At the r²SCAN level, Rb2GeClBr5 (I4mm) (+0.8% biaxial strain in the (001) plane) (remark: doubtful) shows a hole conductivity effective mass (directional harmonic mean) of 1.200 m_0. According to r²SCAN+D3(BJ), monoclinic C16H24I4CuN2 (C2) (remark: doubtful) has a hole conductivity effective mass (directional harmonic mean) of 4.738 m_0. According to HSE06, orthorhombic CrBrI2 (Cmcm) (remark: not the ground state; doubtful) has a hole conductivity effective mass (directional harmonic mean) of 1.399 m_0. According to optPBE-vdW, monoclinic ZnN6 (C2) (under biaxial strain of -2% in the (001) plane) has a hole conductivity effective mass (directional harmonic mean) of 1.816 m_0.